Calculated properties

## Mg4Zn3O7 (R-3m), uniaxial [1-100] strain of +3%
SevenNet-0 (machine-learned potential) results
volume: 10.0 Å^3/atom

## C15 ZrMn2 (Fd-3m)
SevenNet-0 (machine-learned potential) results
volume: 14.5 Å^3/atom